TiHf$_{3}$O$_{8}$ (I$\bar{4}$2m, #121) by PBEsol -> lowest zone-center optical phonon frequency (negative if imaginary) 67.70 cm⁻¹